Simulation summary

With r2SCAN + a wind-force scattering model, we obtain for the impurity-diffusion jump of one gallium atom into a neighboring molybdenum vacancy in Mo (Im-3m) (d = 2.73 Å, Δ(x, y, z) = (0.5, 0.5, 0.5) in fractional coordinates) (remark: this method missed its lab check; its sign is often wrong in transition metals) an electron-wind coefficient K = Z*_wind ρ for current along the jump (negative for a push along the electron flow) of 40 micro-ohm cm.
With LAK + a wind-force scattering model, we obtain for the impurity-diffusion jump of one silicon atom into a neighboring aluminum vacancy in Al (Fm-3m) (d = 2.83 Å, Δ(x, y, z) = (0, 0.5, 0.5) in fractional coordinates) (remark: the same calculation in r2SCAN missed its lab check) an electron-wind coefficient K = Z*_wind ρ for current along the jump (negative for a push along the electron flow) of -290 micro-ohm cm.
Calculations on the impurity-diffusion jump of one nickel atom into a neighboring ruthenium vacancy in Ru (P63/mmc) (d = 2.7 Å, Δ(x, y, z) = (1, 1, 0) in fractional coordinates) with PBEsol + a wind-force scattering model (remark: the same calculation in r2SCAN missed its lab check; its sign is often wrong in transition metals) yield an electron-wind coefficient K = Z*_wind ρ for current along the jump (negative for a push along the electron flow) of -24 micro-ohm cm.
With PBEsol + a wind-force scattering model, we obtain for the impurity-diffusion jump of one tungsten atom into a neighboring copper vacancy in Cu (Fm-3m) (d = 2.53 Å, Δ(x, y, z) = (0, 0.5, 0.5) in fractional coordinates) (remark: the same calculation in r2SCAN missed its lab check) an electron-wind coefficient K = Z*_wind ρ for current along the jump (negative for a push along the electron flow) of -951 micro-ohm cm.
Calculations on the jump of one solute Mo atom into a neighboring Au vacancy in Au (Fm-3m) (2.92 Å jump with fractional vector 0, 0.5, 0.5) with PBEsol + a wind-force scattering model (remark: the same calculation in r2SCAN missed its lab check; the functionals differ widely; not relaxed in its magnetic state; may depend on the cell's size) yield an electron-wind coefficient K = Z*_wind ρ for current along the jump (negative for a push along the electron flow) of -455 micro-ohm cm.